ScHfCoCu (F-43m) / r2SCAN meta-GGA / average volume per atom: 16.2 Å³/atom